Crystal & Symmetry & Functional & Remark & Mixing energy relative to ScHBrI and ScFBrI in the R3m structure [meV/atom] \\
\hline
Sc$_3$H$_2$FBr$_3$I$_3$ & Cm & B3LYP & doubtful: it includes the strain energy of another functional's geometry & -2.871 \\